DFT results

Compound	Space group	Method	Remark	Result
MgGeN2	R-3m	PBEsol	-	elastic constant C44 130.7 GPa; highest zone-centre vibration of the computed cell 669.7 cm⁻¹; Poisson's ratio (Hill average) 0.193; longitudinal speed of sound in a polycrystal 8.556 km/s; transverse speed of sound in a polycrystal 5.275 km/s; elastic Debye temperature 818.9 K
CaPdH6	R-3m	PET-MAD-S 1.6 (machine-learned potential)	-	elastic constant C44 21.78 GPa; Poisson's ratio (Hill average) 0.237; longitudinal speed of sound in a polycrystal 4.804 km/s; transverse speed of sound in a polycrystal 2.820 km/s; elastic Debye temperature 443.2 K
tetragonal SrAlN	P4/nmm, no. 129	MACE-MPA-0 (machine-learned potential)	-	elastic constant C44 36.63 GPa; Poisson's ratio (Hill average) 0.248; longitudinal speed of sound in a polycrystal 5.431 km/s; transverse speed of sound in a polycrystal 3.142 km/s; elastic Debye temperature 390.1 K
rhombohedral Hg2Zn3STe4	R3m, no. 160	PET-OMAD-S+D3(BJ) (machine-learned potential)	-	elastic constant C44 12.47 GPa; Poisson's ratio (Hill average) 0.368; longitudinal speed of sound in a polycrystal 3.246 km/s; transverse speed of sound in a polycrystal 1.482 km/s; elastic Debye temperature 164.6 K
rhombohedral Cs2Na2HgP2	R-3m, no. 166	PET-OMat-S+D3(BJ) (machine-learned potential)	-	elastic constant C44 2.67 GPa; Poisson's ratio (Hill average) 0.373; longitudinal speed of sound in a polycrystal 2.203 km/s; transverse speed of sound in a polycrystal 0.991 km/s; elastic Debye temperature 101.9 K
tetragonal Dy2AsO2	I4/mmm, no. 139	SevenNet-l3i5 (machine-learned potential)	-	elastic constant C44 10.92 GPa; Poisson's ratio (Hill average) 0.325
rhombohedral RbAuH2	R-3m, no. 166	PET-MAD-S 1.6 (machine-learned potential)	doubtful: it relaxed to a cell whose proportions differ from the given one's by over 8%	elastic constant C44 5.93 GPa; Poisson's ratio (Hill average) 0.306; longitudinal speed of sound in a polycrystal 1.938 km/s; transverse speed of sound in a polycrystal 1.024 km/s; elastic Debye temperature 118.4 K
rhombohedral MgSn3S2Se2	R3m, no. 160	MACE-MPA-0 (machine-learned potential)	-	elastic constant C44 27.25 GPa; Poisson's ratio (Hill average) 0.323; longitudinal speed of sound in a polycrystal 3.858 km/s; transverse speed of sound in a polycrystal 1.974 km/s; elastic Debye temperature 225.7 K
tetragonal Ti2Mo2Ru	I4/mmm, no. 139	PET-OMat-S (machine-learned potential)	-	elastic constant C44 75.07 GPa; Poisson's ratio (Hill average) 0.307; longitudinal speed of sound in a polycrystal 6.178 km/s; transverse speed of sound in a polycrystal 3.261 km/s; elastic Debye temperature 436.9 K
tetragonal LaPdSn2Si	I4mm, no. 107	PET-MAD-S 1.6 (machine-learned potential)	-	elastic constant C44 32.40 GPa; Poisson's ratio (Hill average) 0.345; longitudinal speed of sound in a polycrystal 3.909 km/s; transverse speed of sound in a polycrystal 1.901 km/s; elastic Debye temperature 224.4 K
tetragonal SrPd2GeP	I4mm, no. 107	MACE-MPA-0 (machine-learned potential)	-	elastic constant C44 40.07 GPa; Poisson's ratio (Hill average) 0.326; longitudinal speed of sound in a polycrystal 4.114 km/s; transverse speed of sound in a polycrystal 2.091 km/s; elastic Debye temperature 261.0 K
hexagonal Nb2P3	P-6m2, no. 187	MACE-MPA-0 (machine-learned potential)	-	elastic constant C44 70.25 GPa; Poisson's ratio (Hill average) 0.287; longitudinal speed of sound in a polycrystal 6.838 km/s; transverse speed of sound in a polycrystal 3.739 km/s; elastic Debye temperature 488.6 K